Computed values

HSE run on NNbZr [P4/nmm] (remark: without LO-TO splitting) finished: maximum zone-center phonon frequency (no LO-TO splitting) = 544 1/cm